DFT results

r2SCAN+rVV10//rev-vdW-DF2 run on the reaction CCH2CH2CO* → CCHCH2CO* + H* on Ru(0001) (remark: not checked against measurements) finished: reaction energy (each species adsorbed separately) = -0.07 eV
LAK on r2SCAN geometries run on InGaZnO4 (amorphous), O atom (neighbours In at 2.07 Å (which has 5 O), Zn at 2.08 Å (4 O), In at 2.12 Å (5 O); 2.0 Å from the defect) at an O vacancy holding one H (charge -1; as H on metal; the missing O was bonded to 3 In and 1 Zn; nearest metals Zn at 1.5 Å, Zn at 1.7 Å, Zn at 1.8 Å, Zn at 2.4 Å and Zn at 3.2 Å) (remark: such values missed their lab check; a learned potential made the glass; metals trap two of the electrons, and in HSE06 such forms are almost never as stable as charge +1; includes a lasting rearrangement of the glass; the sign means little, as η is near 1) finished: quadrupole coupling C_Q of ¹⁷O = -2.17 MHz, field-gradient asymmetry η = 0.83
transition-state theory on optB88-vdW//r2SCAN+rVV10 run on OH-terminated amorphous HfO2 (6.7 OH nm⁻²), chlorotrimethylsilane adsorbed, 1.19 nm² cell, gas at 10 Pa (remark: not checked against measurements; one patch of a glass that a learned potential made) finished: log10 of the equilibrium fractional coverage by the intact molecule, ignoring reactions (250 °C) = -4.0
transition-state theory on r2SCAN+rVV10 run on α-cristobalite SiO2(101) with 4.9 Q3 silanols (single Si-OH) per nm², reaction O-InMe2* + NH3 → O-InMe(NH2)* + CH4 (co-reactant's ligand exchange; following O-H* + InMe3 → O-InMe2* + CH4; the grafted In is bonded to one O and one OH of the surface), 1.63 nm² cell (remark: this method missed its lab check on barriers) finished: log10 of the rate constant of crossing the barrier in s⁻¹ (from the adsorbed state, 400 °C) = 4.7
ωB97M-V/SMD//B3LYP-D4 run on aqueous cleavage of the Si-O bond of Si(OSiH3)2(SiH3)-OSiH3 (a cluster model of silicon's native oxide) by HF2⁻, 3 further explicit waters, etchant at 1 mol/L, associative path (remark: this method missed its lab check) finished: electronic energy of the reactant complex relative to the separated reactants = -30.1 kJ/mol, electronic energy of the first transition state relative to the separated reactants (Si-F forms) = -30.8 kJ/mol, electronic energy of the intermediate relative to the separated reactants (adduct) = -42.0 kJ/mol, electronic energy of the second transition state relative to the separated reactants (Si-O breaks and H transfer) = -23.1 kJ/mol, electronic energy of the product complex relative to the separated reactants = -69.0 kJ/mol
rev-vdW-DF2 run on reaction Ni(iPr-amd)* → Ni* + iPr-amd* on Ni/Si-terminated NiSi(111), iPr-amd: N,N'-diisopropylacetamidinate (remark: DFT didn't follow the whole path) finished: Ni-N distance in the transition state (breaking bond) = 2.53 Å, magnitude of the transition state's imaginary frequency (rigid slab) = 86 cm-1, net Bader charge on the adsorbate in the transition state = -0.96 e, zero-point correction to the forward barrier = -0.04 eV
HSE06 on r2SCAN+rVV10 geometries run on AbA BcB AbA BaB AcA polytype of 5-layer WS2, sites lettered from the bottom, anions in capitals (remark: not checked against measurements) finished: computed band gap = 1.7 eV
ωB97X-D3(BJ) run on gaseous CrO2Cl(NH2)⁻, doublet, anion of: amidochlorodioxochromium finished: smallest N-Cr-O angle = 108 degrees, largest N-Cr-O angle = 110 degrees, O-Cr-O angle = 117 degrees
RPBE//r2SCAN+rVV10 run on clean Mo(110), reaction BuPO3H2 → C4H10O3P* + H* (by C-H scission; BuPO3H2 = butylphosphonic acid), 1.12 nm² cell (remark: r2SCAN+rVV10 missed its lab check on barriers) finished: activation barrier (from the adsorbed state) = 1.10 eV, transition-state energy (relative to the separated reactants) = 0.78 eV
r2SCAN-D4//ωB97X-D3(BJ) run on gas-phase EI fragmentation Ir(O)H2 + e⁻ → [IrH2]⁺ + O + 2e⁻ (remark: not checked against measurements) finished: thermochemical threshold energy at 0 K = 13.76 eV
transition-state theory on rev-vdW-DF2//r2SCAN+rVV10 run on H-covered Si(001)-2×1 with rebonded SB steps, reaction H* + H* → H2(g) (recombinative desorption) at the two atoms of the upper terrace's last dimer (Ge-H and Ge-H), 4.73 nm² cell (remark: r2SCAN+rVV10 missed its lab check on barriers) finished: log10 of the rate constant of crossing the barrier in s⁻¹ (400 °C) = 1.0, log10 of the rate constant of crossing the barrier in s⁻¹ (600 °C) = 3.9, log10 of the rate constant of crossing the barrier in s⁻¹ (800 °C) = 5.8, log10 of the rate constant of crossing the barrier in s⁻¹ (1000 °C) = 7.1
DFT-r2SCAN run on Cu-site Mn at the symmetric tilt grain boundary with (112) boundary plane and [1-10] tilt axis in θ-CuAl2, one solute atom per 0.83 nm² (remark: not checked against measurements; the fracture surfaces are metastable) finished: Rice-Wang change in the work of separation per solute atom (negative if embrittling) (solute at its most stable site on either fracture surface) = 0.05 eV, change in the work of separation per area (solute at its most stable site on either fracture surface) = 0.01 J/m², free-surface segregation energy from a substitutional site in bulk CuAl2 (negative if bound) (solute at its most stable site on either fracture surface) = -0.30 eV